Relaxed structures from a DFT study of SiH3N(CH3)2 adsorbed on Ru/Si-terminated CsCl-type RuSi(110) precovered with 12.3 F per nm²

They can include metastable forms and reference structures, such as a clean host or a free molecule. Learned potentials proposed many of the starting structures, and made any amorphous part.

A slab (F12Ru32Si32), relaxed in rev-vdW-DF2 with the first 32 atoms held:
76
Lattice="10.1525 0 0 -3.3842 9.5719 0 0 0 22.5" pbc="T T F"
Ru 0.846 1.196 6
Si 3.384 1.196 6
Ru 5.922 1.196 6
Si 8.46 1.196 6
Si 0 3.59 6
Ru 2.538 3.59 6
Si 5.076 3.59 6
Ru 7.614 3.59 6
Ru -0.846 5.982 6
Si 1.692 5.982 6
Ru 4.23 5.982 6
Si 6.768 5.982 6
Si -1.692 8.375 6
Ru 0.846 8.375 6
Si 3.384 8.375 6
Ru 5.922 8.375 6
Si 0 0 8.072
Ru 2.538 0 8.072
Si 5.076 0 8.072
Ru 7.614 0 8.072
Ru -0.846 2.393 8.072
Si 1.692 2.393 8.072
Ru 4.23 2.393 8.072
Si 6.768 2.393 8.072
Si -1.692 4.786 8.072
Ru 0.846 4.786 8.072
Si 3.384 4.786 8.072
Ru 5.922 4.786 8.072
Ru -2.538 7.179 8.072
Si 0 7.179 8.072
Ru 2.538 7.179 8.072
Si 5.076 7.179 8.072
Ru 0.846 1.197 9.894
Ru 4.23 5.982 9.894
Ru 2.538 3.59 9.981
Ru 5.922 8.375 9.981
Ru 5.922 1.196 10.07
Ru -0.846 5.982 10.07
Si 8.5 1.15 10.169
Si 3.345 1.243 10.169
Si 0.004 3.585 10.163
Si 5.072 3.594 10.163
Si 1.732 5.936 10.169
Si 6.729 6.029 10.169
Si -1.696 8.38 10.163
Si 3.388 8.371 10.163
Ru 7.615 3.589 10.681
Ru 0.845 8.375 10.682
Ru 2.095 0.278 12.044
Ru -0.404 2.115 12.044
Ru 5.481 5.063 12.043
Ru 2.979 6.901 12.044
Ru 4.113 2.504 12.083
Ru 0.964 4.674 12.083
Ru 7.497 7.29 12.083
Ru 4.348 9.46 12.083
Si 4.497 0.208 12.683
Si 7.346 2.184 12.682
Si 7.883 4.994 12.68
Si 0.577 6.969 12.681
Si 1.836 2.493 12.993
Si 3.241 4.686 12.992
Si 5.22 7.278 12.992
Si 6.624 9.472 12.992
F 5.905 2.45 13.517
F -0.829 4.727 13.518
F -0.863 7.236 13.517
F 2.554 9.514 13.518
F 8.239 2.42 14.058
F 6.988 4.758 14.057
F 1.471 7.205 14.058
F 0.219 9.543 14.059
F 1.686 2.456 14.599
F 3.39 4.724 14.598
F 5.071 7.241 14.598
F 6.772 9.51 14.598

A slab (F12Ru32Si32), relaxed in rev-vdW-DF2 with the first 32 atoms held:
76
Lattice="10.1525 0 0 -3.3842 9.5719 0 0 0 22.5" pbc="T T F"
Ru 0.846 1.196 6
Si 3.384 1.196 6
Ru 5.922 1.196 6
Si 8.46 1.196 6
Si 0 3.59 6
Ru 2.538 3.59 6
Si 5.076 3.59 6
Ru 7.614 3.59 6
Ru -0.846 5.982 6
Si 1.692 5.982 6
Ru 4.23 5.982 6
Si 6.768 5.982 6
Si -1.692 8.375 6
Ru 0.846 8.375 6
Si 3.384 8.375 6
Ru 5.922 8.375 6
Si 0 0 8.072
Ru 2.538 0 8.072
Si 5.076 0 8.072
Ru 7.614 0 8.072
Ru -0.846 2.393 8.072
Si 1.692 2.393 8.072
Ru 4.23 2.393 8.072
Si 6.768 2.393 8.072
Si -1.692 4.786 8.072
Ru 0.846 4.786 8.072
Si 3.384 4.786 8.072
Ru 5.922 4.786 8.072
Ru -2.538 7.179 8.072
Si 0 7.179 8.072
Ru 2.538 7.179 8.072
Si 5.076 7.179 8.072
Ru 0.858 1.176 9.918
Ru 5.96 1.203 10.026
Ru 2.568 3.59 9.979
Ru 4.182 5.985 10.042
Ru 0.8 8.377 10.035
Ru 5.929 8.38 10.007
Si 0.073 3.55 10.148
Si 5.091 3.56 10.103
Ru -0.9 5.911 10.051
Si 3.407 8.364 10.126
Si 8.512 1.142 10.2
Si 3.388 1.224 10.191
Si 1.674 6.028 10.234
Si 6.701 6.083 10.229
Si -1.658 8.399 10.173
Ru 7.749 3.448 10.447
Ru 5.832 4.83 12.017
Ru 2.258 0.27 12.055
Ru -0.336 2.142 12.091
Ru 4.237 2.484 12.052
Ru 0.967 4.717 12.103
Ru -2.541 7.28 12.101
Ru 2.407 7.347 12.117
Ru 4.241 9.476 12.064
Si -1.566 4.91 12.26
Si 7.411 2.204 12.618
Si 3.446 4.997 12.583
Si 6.686 9.386 12.822
Si 1.359 9.507 12.837
Si 1.948 2.566 12.896
F 6.053 2.816 13.459
Si 5.797 6.663 13.516
Si 0.704 6.601 13.589
F -0.847 7.176 13.74
F 4.421 7.634 13.682
F 5.999 0.301 13.915
F 8.378 4.714 13.876
F 8.282 2.221 14.034
F 0.218 9.42 14.062
F 3.503 5.054 14.229
F 6.561 9.44 14.444
F 1.982 2.623 14.511
F 6.107 6.399 15.055
F 1.075 6.466 15.132

A slab (F12Ru32Si32), relaxed in rev-vdW-DF2 with the first 32 atoms held:
76
Lattice="10.1525 0 0 -3.3842 9.5719 0 0 0 22.5" pbc="T T F"
Ru 0.846 1.196 6
Si 3.384 1.196 6
Ru 5.922 1.196 6
Si 8.46 1.196 6
Si 0 3.59 6
Ru 2.538 3.59 6
Si 5.076 3.59 6
Ru 7.614 3.59 6
Ru -0.846 5.982 6
Si 1.692 5.982 6
Ru 4.23 5.982 6
Si 6.768 5.982 6
Si -1.692 8.375 6
Ru 0.846 8.375 6
Si 3.384 8.375 6
Ru 5.922 8.375 6
Si 0 0 8.072
Ru 2.538 0 8.072
Si 5.076 0 8.072
Ru 7.614 0 8.072
Ru -0.846 2.393 8.072
Si 1.692 2.393 8.072
Ru 4.23 2.393 8.072
Si 6.768 2.393 8.072
Si -1.692 4.786 8.072
Ru 0.846 4.786 8.072
Si 3.384 4.786 8.072
Ru 5.922 4.786 8.072
Ru -2.538 7.179 8.072
Si 0 7.179 8.072
Ru 2.538 7.179 8.072
Si 5.076 7.179 8.072
Ru 0.872 1.187 9.93
Ru 4.217 5.992 9.892
Ru 2.538 3.599 10.007
Ru 5.928 8.372 9.97
Si 8.537 1.095 10.149
Ru 5.954 1.265 10.117
Si -0.001 3.554 10.113
Si 5.034 3.618 10.149
Ru -0.784 6.025 10.074
Si 3.348 1.266 10.23
Si 1.716 5.949 10.181
Si 6.71 6.064 10.168
Si 3.373 8.35 10.165
Si -1.712 8.355 10.161
Ru 7.551 3.756 10.392
Ru 0.823 8.425 10.684
Ru -0.66 2.209 11.999
Ru 0.875 4.63 12.039
Ru 5.45 5.07 12.043
Ru 2.941 6.882 12.043
Ru 2.055 0.31 12.11
Si 7.083 2.122 12.134
Ru 7.489 7.307 12.09
Ru 4.353 9.381 12.073
Ru 4.121 2.476 12.163
Si 7.793 4.973 12.613
Si 4.543 0.155 12.704
Si 0.56 6.9 12.657
Si 3.226 4.633 12.902
Si 9.975 0.026 12.986
Si 5.21 7.285 12.988
F -0.944 4.592 13.438
F 6.26 2.442 13.532
F -0.878 7.135 13.507
F 2.582 9.505 13.564
Si 2.293 2.106 13.676
F 0.997 3.118 13.95
F 6.941 4.765 14.026
F 1.468 7.091 14.041
F 0.252 9.306 14.028
F 3.163 4.725 14.525
F 10.04 0.063 14.609
F 5.113 7.198 14.596
F 2.63 1.8 15.202

A slab (F12Ru32Si32), relaxed in rev-vdW-DF2 with the first 32 atoms held:
76
Lattice="10.1525 0 0 -3.3842 9.5719 0 0 0 22.5" pbc="T T F"
Ru 0.846 1.196 6
Si 3.384 1.196 6
Ru 5.922 1.196 6
Si 8.46 1.196 6
Si 0 3.59 6
Ru 2.538 3.59 6
Si 5.076 3.59 6
Ru 7.614 3.59 6
Ru -0.846 5.982 6
Si 1.692 5.982 6
Ru 4.23 5.982 6
Si 6.768 5.982 6
Si -1.692 8.375 6
Ru 0.846 8.375 6
Si 3.384 8.375 6
Ru 5.922 8.375 6
Si 0 0 8.072
Ru 2.538 0 8.072
Si 5.076 0 8.072
Ru 7.614 0 8.072
Ru -0.846 2.393 8.072
Si 1.692 2.393 8.072
Ru 4.23 2.393 8.072
Si 6.768 2.393 8.072
Si -1.692 4.786 8.072
Ru 0.846 4.786 8.072
Si 3.384 4.786 8.072
Ru 5.922 4.786 8.072
Ru -2.538 7.179 8.072
Si 0 7.179 8.072
Ru 2.538 7.179 8.072
Si 5.076 7.179 8.072
Ru 0.848 1.195 9.915
Ru 4.226 5.987 9.898
Ru 2.524 3.599 9.955
Ru 5.926 8.373 9.976
Ru 5.95 1.278 10.134
Ru -0.753 6.005 10.116
Si 3.373 8.37 10.147
Si 8.526 1.109 10.153
Si 3.332 1.26 10.197
Si -0.024 3.568 10.17
Si 5.022 3.617 10.188
Si 1.742 5.944 10.167
Si 6.716 6.061 10.163
Si -1.703 8.377 10.175
Ru 7.575 3.728 10.433
Ru 0.803 8.45 10.665
Ru -0.591 2.14 12.042
Ru 2.94 6.906 12.029
Ru 2.004 0.389 12.091
Ru 4.021 2.565 12.103
Ru 1.096 4.545 12.094
Ru 5.477 5.087 12.065
Ru 7.518 7.291 12.074
Ru 4.322 9.391 12.067
Si 7.091 2.133 12.187
Si 7.891 4.957 12.574
Si 0.557 6.883 12.592
Si 4.468 0.245 12.656
Si 5.219 7.297 12.983
Si 6.562 9.48 12.978
Si 3.294 4.773 13.078
Si 1.649 2.415 13.435
F -0.861 4.629 13.428
F -0.862 7.14 13.472
F 2.487 9.55 13.525
F 6.475 2.42 13.664
F 6.997 4.796 13.971
F 1.446 7.162 13.982
F 0.127 9.45 13.961
F 0.33 2.603 14.409
F 2.731 2.292 14.645
F 5.121 7.198 14.59
F 6.712 9.459 14.591
F 3.424 4.851 14.677

A slab (C2F12H9NRu32Si33), relaxed in rev-vdW-DF2 with the first 32 atoms held:
89
Lattice="10.1525 0 0 -3.3842 9.5719 0 0 0 25" pbc="T T F"
Ru 0.846 1.196 6
Si 3.384 1.196 6
Ru 5.922 1.196 6
Si 8.46 1.196 6
Si 0 3.59 6
Ru 2.538 3.59 6
Si 5.076 3.59 6
Ru 7.614 3.59 6
Ru -0.846 5.982 6
Si 1.692 5.982 6
Ru 4.23 5.982 6
Si 6.768 5.982 6
Si -1.692 8.375 6
Ru 0.846 8.375 6
Si 3.384 8.375 6
Ru 5.922 8.375 6
Si 0 0 8.072
Ru 2.538 0 8.072
Si 5.076 0 8.072
Ru 7.614 0 8.072
Ru -0.846 2.393 8.072
Si 1.692 2.393 8.072
Ru 4.23 2.393 8.072
Si 6.768 2.393 8.072
Si -1.692 4.786 8.072
Ru 0.846 4.786 8.072
Si 3.384 4.786 8.072
Ru 5.922 4.786 8.072
Ru -2.538 7.179 8.072
Si 0 7.179 8.072
Ru 2.538 7.179 8.072
Si 5.076 7.179 8.072
Ru 0.859 1.181 9.94
Ru 5.955 1.221 10.005
Ru 2.59 3.556 10.009
Ru 5.937 8.349 10.018
Ru 0.822 8.364 10.018
Ru -0.872 5.905 10.052
Ru 4.166 6 10.086
Si 3.439 8.39 10.135
Si 8.494 1.142 10.165
Si 3.371 1.171 10.168
Si 0.106 3.554 10.163
Si 5.047 3.617 10.23
Si 1.639 5.948 10.185
Si -1.675 8.384 10.166
Ru 7.511 3.638 10.288
Si 6.656 6.002 10.317
Ru 2.352 0.142 12.046
Ru -0.676 2.286 11.992
Ru 4.196 9.487 12.04
Ru 1.023 4.689 12.102
Ru -2.526 7.226 12.111
Ru 2.096 7.461 12.09
Ru 4.336 2.238 12.199
Si 6.816 2.228 12.216
Si -1.579 4.818 12.177
Ru 5.665 4.811 12.407
Si 3.36 5.357 12.545
Si 6.723 9.508 12.636
Si 1.834 2.473 12.728
Si 4.793 0.019 13.114
Si 5.888 6.846 13.623
F 4.669 7.987 13.71
H 4.338 2.014 13.844
F 7.427 2.213 13.765
F -1.591 4.526 13.792
H 6.369 4.462 13.85
F -0.914 7.049 13.903
Si 0.715 6.786 13.967
F 3.166 6.079 14.08
F 0.032 9.408 14.109
F 5.876 0.128 14.348
F 10.017 0.116 14.268
F 0.739 5.177 14.348
F 1.645 2.423 14.352
Si 4.818 3.635 14.359
H 3.479 3.981 14.886
F 6.176 6.693 15.194
F 1.111 7.375 15.396
H 7.529 3.926 15.636
N 5.573 3.147 15.823
H 7.447 2.262 16.276
C 6.952 3.248 16.27
H 3.686 2.367 16.408
C 4.735 2.372 16.738
H 5.085 1.325 16.784
H 6.958 3.644 17.299
H 4.782 2.804 17.751

A slab (C2F12H9NRu32Si33), relaxed in rev-vdW-DF2 with the first 32 atoms held:
89
Lattice="10.1525 0 0 -3.3842 9.5719 0 0 0 25" pbc="T T F"
Ru 0.846 1.196 6
Si 3.384 1.196 6
Ru 5.922 1.196 6
Si 8.46 1.196 6
Si 0 3.59 6
Ru 2.538 3.59 6
Si 5.076 3.59 6
Ru 7.614 3.59 6
Ru -0.846 5.982 6
Si 1.692 5.982 6
Ru 4.23 5.982 6
Si 6.768 5.982 6
Si -1.692 8.375 6
Ru 0.846 8.375 6
Si 3.384 8.375 6
Ru 5.922 8.375 6
Si 0 0 8.072
Ru 2.538 0 8.072
Si 5.076 0 8.072
Ru 7.614 0 8.072
Ru -0.846 2.393 8.072
Si 1.692 2.393 8.072
Ru 4.23 2.393 8.072
Si 6.768 2.393 8.072
Si -1.692 4.786 8.072
Ru 0.846 4.786 8.072
Si 3.384 4.786 8.072
Ru 5.922 4.786 8.072
Ru -2.538 7.179 8.072
Si 0 7.179 8.072
Ru 2.538 7.179 8.072
Si 5.076 7.179 8.072
Ru 2.536 3.586 9.928
Ru 5.926 8.374 9.923
Ru 0.844 1.173 9.98
Ru 4.229 5.976 9.969
Si 0.075 3.509 10.149
Ru 7.545 3.585 10.124
Ru -0.907 5.951 10.126
Ru 0.884 8.394 10.07
Si 3.339 1.183 10.209
Si 8.442 1.166 10.185
Si 5.031 3.622 10.207
Si 1.666 5.966 10.197
Si 6.713 5.976 10.178
Si -1.66 8.377 10.205
Si 3.424 8.351 10.164
Ru 5.917 1.176 10.738
Ru 7.178 7.467 12.043
Ru 2.376 0.07 12.134
Ru -0.762 2.261 12.06
Ru 3.798 2.67 12.068
Ru 1.097 4.565 12.07
Si -1.383 4.667 12.117
Ru 2.656 7.023 12.132
Ru 4.649 9.247 12.076
Ru 5.785 4.915 12.212
Si 6.222 2.625 12.716
Si 2.215 9.257 12.738
Si 1.504 2.273 12.899
Si 0.091 0.099 13.009
Si 3.459 4.881 12.981
Si 4.934 7.077 13.066
F 4.17 0.052 13.548
F 7.646 2.434 13.589
F -1.658 5.098 13.666
F -0.317 7.378 13.877
H 6.121 4.761 13.961
Si 1.206 6.815 14.011
F 6.562 0.076 14.05
F 5.269 2.32 14.058
F 0.836 5.241 14.368
F 1.641 2.323 14.523
F 0.012 0.038 14.631
F 3.404 4.708 14.598
F 4.991 7.187 14.691
F 1.675 7.361 15.441
H -0.982 2.812 15.602
Si 6.493 4.979 15.638
H 7.288 6.222 15.643
H -0.879 4.55 16.006
H 6.994 1.608 16.082
H 5.127 4.966 16.19
C 8.821 3.596 16.296
N 7.365 3.685 16.301
C 6.709 2.453 16.731
H 5.618 2.561 16.701
H -0.979 3.329 17.306
H 7.017 2.217 17.763

A slab (C2F12H9NRu32Si33), relaxed in rev-vdW-DF2 with the first 32 atoms held:
89
Lattice="10.1525 0 0 -3.3842 9.5719 0 0 0 25" pbc="T T F"
Ru 0.846 1.196 6
Si 3.384 1.196 6
Ru 5.922 1.196 6
Si 8.46 1.196 6
Si 0 3.59 6
Ru 2.538 3.59 6
Si 5.076 3.59 6
Ru 7.614 3.59 6
Ru -0.846 5.982 6
Si 1.692 5.982 6
Ru 4.23 5.982 6
Si 6.768 5.982 6
Si -1.692 8.375 6
Ru 0.846 8.375 6
Si 3.384 8.375 6
Ru 5.922 8.375 6
Si 0 0 8.072
Ru 2.538 0 8.072
Si 5.076 0 8.072
Ru 7.614 0 8.072
Ru -0.846 2.393 8.072
Si 1.692 2.393 8.072
Ru 4.23 2.393 8.072
Si 6.768 2.393 8.072
Si -1.692 4.786 8.072
Ru 0.846 4.786 8.072
Si 3.384 4.786 8.072
Ru 5.922 4.786 8.072
Ru -2.538 7.179 8.072
Si 0 7.179 8.072
Ru 2.538 7.179 8.072
Si 5.076 7.179 8.072
Ru 4.251 5.979 9.947
Ru 2.556 3.573 10.014
Ru 7.592 3.577 10.019
Ru -0.868 6.018 10.033
Ru 5.979 8.354 10.023
Ru 5.883 1.114 10.054
Ru 0.793 1.196 10.085
Si 0.052 3.576 10.125
Si 1.72 5.938 10.146
Si 8.404 1.198 10.211
Si 5.109 3.615 10.164
Si 6.768 5.982 10.198
Si 3.459 8.333 10.169
Si -1.711 8.375 10.182
Ru 0.801 8.36 10.174
Si 3.328 1.248 10.278
Ru 0.797 4.703 12.006
Ru 2.674 7.04 11.996
Ru 4.271 2.474 12.109
Ru 8.979 2.592 12.097
Ru 5.755 4.94 12.064
Ru 4.38 9.446 12.087
Si 0.03 7.063 12.189
Ru -0.9 9.539 12.225
Ru -2.47 7.137 12.345
Si 1.741 9.567 12.254
Si 0.046 0.274 12.43
Si 3.307 4.69 12.637
Si 5.083 7.176 12.714
Si 8.197 4.78 13.028
Si 2.495 1.989 13.526
F 1.143 2.979 13.559
F 0.919 6.984 13.642
Si 7.571 1.965 13.926
F 5.954 2.282 13.894
H -0.685 9.304 13.893
F 1.754 9.381 13.886
F -0.017 0.72 14.047
H 7.227 6.981 13.959
F 6.908 4.596 14.125
F -0.777 4.913 14.192
F 7.525 0.352 14.313
F 3.117 4.804 14.267
F 4.884 7.145 14.344
Si -1.666 8.007 14.539
F 2.712 1.858 15.111
H -0.528 7.271 15.095
F 8.054 2.511 15.352
H 5.703 8.649 15.607
N -2.37 8.576 15.991
C 6.428 8.954 16.361
H 9.732 0.471 16.517
H -0.395 8.6 16.793
C -1.416 8.901 17.059
H 1.967 0.416 17.248
H 6.174 8.451 17.31
H -1.708 8.377 17.985

A slab (C2F12H9NRu32Si33), relaxed in rev-vdW-DF2 with the first 32 atoms held:
89
Lattice="10.1525 0 0 -3.3842 9.5719 0 0 0 25" pbc="T T F"
Ru 0.846 1.196 6
Si 3.384 1.196 6
Ru 5.922 1.196 6
Si 8.46 1.196 6
Si 0 3.59 6
Ru 2.538 3.59 6
Si 5.076 3.59 6
Ru 7.614 3.59 6
Ru -0.846 5.982 6
Si 1.692 5.982 6
Ru 4.23 5.982 6
Si 6.768 5.982 6
Si -1.692 8.375 6
Ru 0.846 8.375 6
Si 3.384 8.375 6
Ru 5.922 8.375 6
Si 0 0 8.072
Ru 2.538 0 8.072
Si 5.076 0 8.072
Ru 7.614 0 8.072
Ru -0.846 2.393 8.072
Si 1.692 2.393 8.072
Ru 4.23 2.393 8.072
Si 6.768 2.393 8.072
Si -1.692 4.786 8.072
Ru 0.846 4.786 8.072
Si 3.384 4.786 8.072
Ru 5.922 4.786 8.072
Ru -2.538 7.179 8.072
Si 0 7.179 8.072
Ru 2.538 7.179 8.072
Si 5.076 7.179 8.072
Ru 0.859 1.181 9.94
Ru 5.956 1.221 10.005
Ru 2.59 3.556 10.009
Ru 5.937 8.349 10.019
Ru 0.822 8.364 10.018
Ru -0.872 5.905 10.052
Ru 4.165 6 10.086
Si 3.439 8.391 10.135
Si 8.494 1.142 10.166
Si 3.371 1.171 10.168
Si 0.106 3.555 10.163
Si 5.047 3.617 10.23
Si 1.639 5.948 10.185
Si -1.674 8.384 10.166
Ru 7.511 3.638 10.288
Si 6.656 6.002 10.316
Ru 2.352 0.142 12.046
Ru -0.676 2.286 11.993
Ru 4.196 9.487 12.041
Ru 1.023 4.69 12.101
Ru -2.526 7.226 12.111
Ru 2.094 7.462 12.09
Ru 4.337 2.237 12.199
Si 6.816 2.228 12.218
Si -1.581 4.819 12.177
Ru 5.665 4.812 12.407
Si 3.359 5.358 12.543
Si 6.723 9.508 12.636
Si 1.836 2.474 12.727
Si 4.793 0.019 13.115
Si 5.888 6.846 13.623
F 4.67 7.988 13.711
H 4.34 2.016 13.845
F 7.425 2.212 13.767
F -1.589 4.524 13.792
H 6.372 4.46 13.846
F -0.915 7.049 13.903
Si 0.715 6.787 13.968
F 3.166 6.084 14.078
F 0.031 9.408 14.109
F 10.018 0.116 14.267
F 0.74 5.178 14.348
F 5.875 0.127 14.35
F 1.645 2.423 14.352
Si 4.814 3.638 14.358
H 3.473 3.983 14.881
F 6.178 6.693 15.194
F 1.11 7.375 15.397
H 7.524 3.933 15.635
N 5.567 3.157 15.825
H 7.44 2.271 16.279
C 6.946 3.258 16.27
H 3.68 2.38 16.412
C 4.728 2.385 16.743
H 5.078 1.339 16.793
H 6.954 3.657 17.299
H 4.775 2.822 17.754

A slab (C2F12H9NRu32Si33), relaxed in rev-vdW-DF2 with the first 32 atoms held:
89
Lattice="10.1525 0 0 -3.3842 9.5719 0 0 0 25" pbc="T T F"
Ru 0.846 1.196 6
Si 3.384 1.196 6
Ru 5.922 1.196 6
Si 8.46 1.196 6
Si 0 3.59 6
Ru 2.538 3.59 6
Si 5.076 3.59 6
Ru 7.614 3.59 6
Ru -0.846 5.982 6
Si 1.692 5.982 6
Ru 4.23 5.982 6
Si 6.768 5.982 6
Si -1.692 8.375 6
Ru 0.846 8.375 6
Si 3.384 8.375 6
Ru 5.922 8.375 6
Si 0 0 8.072
Ru 2.538 0 8.072
Si 5.076 0 8.072
Ru 7.614 0 8.072
Ru -0.846 2.393 8.072
Si 1.692 2.393 8.072
Ru 4.23 2.393 8.072
Si 6.768 2.393 8.072
Si -1.692 4.786 8.072
Ru 0.846 4.786 8.072
Si 3.384 4.786 8.072
Ru 5.922 4.786 8.072
Ru -2.538 7.179 8.072
Si 0 7.179 8.072
Ru 2.538 7.179 8.072
Si 5.076 7.179 8.072
Ru 2.56 3.574 10.003
Ru 7.613 3.601 10.003
Ru 4.25 5.975 9.975
Ru 5.947 8.381 9.988
Ru 5.882 1.095 10.071
Ru 0.82 1.177 10.098
Si 1.721 5.945 10.13
Ru 0.785 8.315 10.07
Si 8.39 1.205 10.185
Si 3.375 1.291 10.245
Si 0.056 3.518 10.169
Si 5.123 3.638 10.175
Si 6.711 6.049 10.168
Si 3.444 8.329 10.182
Si -1.722 8.396 10.181
Ru -0.983 6.029 10.272
Ru 0.864 4.706 11.987
Ru 2.62 7.049 12.007
Ru 4.315 2.503 12.113
Ru 9.007 2.466 12.063
Ru 5.908 4.939 12.079
Ru 4.396 9.443 12.071
Ru 2.62 0.006 12.195
Si -0.008 7.23 12.185
Si 8.398 4.773 12.329
Si 0.143 0.287 12.382
Ru 7.384 7.489 12.372
Si 1.824 9.493 12.361
Si 3.403 4.732 12.644
Si 4.968 7.113 12.806
Si 2.544 2.012 13.538
F 1.29 3.118 13.584
F 0.707 6.841 13.657
H -0.596 9.336 13.834
F -0.02 1.089 13.861
F 5.666 2.134 13.909
F -1.152 5.077 13.852
H 7.253 6.76 13.878
Si 7.317 2.478 13.953
F 6.655 4.171 14.014
F 1.853 9.207 13.979
F 7.545 0.743 14.096
F 3.221 4.812 14.274
F 4.768 7.09 14.43
Si -1.896 8.056 14.525
F 2.76 1.86 15.119
H -0.716 7.407 15.113
H 5.521 8.963 15.337
F 7.869 2.685 15.447
N -2.605 8.749 15.907
C 6.19 9.216 16.157
H 9.555 0.735 16.311
H -0.7 8.68 16.852
C -1.716 9.05 17.035
H 5.813 8.728 17.072
H 1.718 0.567 17.195
H -2.11 8.575 17.949

A slab (C2F12H9NRu32Si33), relaxed in rev-vdW-DF2 with the first 32 atoms held:
89
Lattice="10.1525 0 0 -3.3842 9.5719 0 0 0 25" pbc="T T F"
Ru 0.846 1.196 6
Si 3.384 1.196 6
Ru 5.922 1.196 6
Si 8.46 1.196 6
Si 0 3.59 6
Ru 2.538 3.59 6
Si 5.076 3.59 6
Ru 7.614 3.59 6
Ru -0.846 5.982 6
Si 1.692 5.982 6
Ru 4.23 5.982 6
Si 6.768 5.982 6
Si -1.692 8.375 6
Ru 0.846 8.375 6
Si 3.384 8.375 6
Ru 5.922 8.375 6
Si 0 0 8.072
Ru 2.538 0 8.072
Si 5.076 0 8.072
Ru 7.614 0 8.072
Ru -0.846 2.393 8.072
Si 1.692 2.393 8.072
Ru 4.23 2.393 8.072
Si 6.768 2.393 8.072
Si -1.692 4.786 8.072
Ru 0.846 4.786 8.072
Si 3.384 4.786 8.072
Ru 5.922 4.786 8.072
Ru -2.538 7.179 8.072
Si 0 7.179 8.072
Ru 2.538 7.179 8.072
Si 5.076 7.179 8.072
Ru 0.835 1.179 9.939
Ru 5.96 1.191 10.026
Ru 2.567 3.607 9.978
Ru -0.855 5.957 10.033
Ru 0.812 8.405 10.045
Ru 5.941 8.394 10.03
Si 5.106 3.548 10.118
Si 0.042 3.581 10.098
Ru 7.678 3.614 10.071
Ru 4.206 5.987 10.056
Si 3.401 8.373 10.122
Si 3.375 1.252 10.193
Si 1.674 6.063 10.246
Si -1.662 8.394 10.171
Si 8.443 1.226 10.267
Si 6.717 6.055 10.269
Ru 2.263 0.265 12.046
Ru -0.536 2.325 12.116
Ru 4.226 2.472 12.066
Ru 0.97 4.692 12.095
Ru 5.854 4.744 12.055
Ru -2.465 7.245 12.111
Ru 2.45 7.362 12.129
Ru 4.257 9.479 12.118
Si -1.513 4.645 12.382
Si 3.437 4.937 12.588
Si 6.682 9.415 12.684
Si 1.336 9.504 12.829
Si 1.877 2.568 12.927
Si 7.732 1.898 13.467
F 6.369 2.87 13.523
Si 5.85 6.623 13.483
Si 0.731 6.512 13.59
F -0.831 7.082 13.748
F 4.484 7.622 13.659
F 5.809 0.404 14.041
F 8.303 4.648 14.013
F 0.107 9.352 13.997
F 3.504 5.066 14.236
F 6.646 9.402 14.336
F 2.013 2.484 14.55
F 7.992 1.754 15.039
F 6.144 6.419 15.049
F 1.113 6.502 15.146
H -1.71 8.496 15.921
H 0.746 1.274 16.264
H 4.529 8.595 16.287
C -2.046 8.267 16.95
H -2.308 7.203 17
C 0.47 0.949 17.283
N -3.172 9.096 17.323
Si 5.354 8.482 17.527
H -0.416 1.515 17.6
H -1.189 8.46 17.621
H 1.314 1.205 17.949
H 5.473 7.059 17.941
H 4.718 9.316 18.588

A slab (F12Ru32Si32), relaxed in rev-vdW-DF2 with the first 32 atoms held:
76
Lattice="10.1525 0 0 -3.3842 9.5719 0 0 0 25" pbc="T T F"
Ru 0.846 1.196 6
Si 3.384 1.196 6
Ru 5.922 1.196 6
Si 8.46 1.196 6
Si 0 3.59 6
Ru 2.538 3.59 6
Si 5.076 3.59 6
Ru 7.614 3.59 6
Ru -0.846 5.982 6
Si 1.692 5.982 6
Ru 4.23 5.982 6
Si 6.768 5.982 6
Si -1.692 8.375 6
Ru 0.846 8.375 6
Si 3.384 8.375 6
Ru 5.922 8.375 6
Si 0 0 8.072
Ru 2.538 0 8.072
Si 5.076 0 8.072
Ru 7.614 0 8.072
Ru -0.846 2.393 8.072
Si 1.692 2.393 8.072
Ru 4.23 2.393 8.072
Si 6.768 2.393 8.072
Si -1.692 4.786 8.072
Ru 0.846 4.786 8.072
Si 3.384 4.786 8.072
Ru 5.922 4.786 8.072
Ru -2.538 7.179 8.072
Si 0 7.179 8.072
Ru 2.538 7.179 8.072
Si 5.076 7.179 8.072
Ru 0.862 1.182 9.933
Ru 2.533 3.616 9.958
Ru 4.213 6.005 10.027
Ru 5.934 8.382 10.025
Ru 5.977 1.277 10.051
Si 5.036 3.622 10.12
Ru -0.833 5.96 10.05
Ru 0.854 8.452 10.1
Si 8.51 1.13 10.165
Si 3.38 1.243 10.187
Si 0.053 3.524 10.174
Ru 7.699 3.603 10.196
Si 3.383 8.325 10.157
Si -1.675 8.364 10.157
Si 1.662 5.975 10.25
Si 6.706 6.041 10.252
Ru 2.269 0.194 12.034
Ru 4.103 2.559 12.029
Ru -0.663 2.184 12.069
Si 6.939 2.237 12.119
Ru 0.99 4.569 12.112
Ru 5.876 4.777 12.082
Ru -2.527 7.248 12.122
Ru 4.142 9.456 12.052
Si -1.597 4.835 12.197
Ru 2.396 7.109 12.189
Si 3.522 4.882 12.735
Si 6.586 9.409 12.724
Si 1.781 2.411 12.838
Si 1.116 9.053 12.751
Si 5.795 6.676 13.499
F 5.644 0.351 13.604
F 6.514 2.736 13.64
F 4.395 7.66 13.607
F 8.466 4.391 13.776
F -0.694 6.854 13.924
Si 0.925 6.549 14.012
F -0.005 9.214 14.004
F 3.528 4.887 14.379
F 0.813 4.952 14.4
F 6.424 9.491 14.354
F 1.722 2.347 14.455
F 6.047 6.466 15.057
F 1.391 7.185 15.397
